crystal; theory; remark; Δ‡H at 298 K (singlet PES, referenced to separated reactants) [kJ mol⁻¹]
gas-phase reaction B(CH3)(OCH3)2 + CH3OH → B(OCH3)3 + CH4; r2SCAN-D4//ωB97X-D3(BJ); the same calculation in ωB97M-V missed its lab check on activation energies; 121.4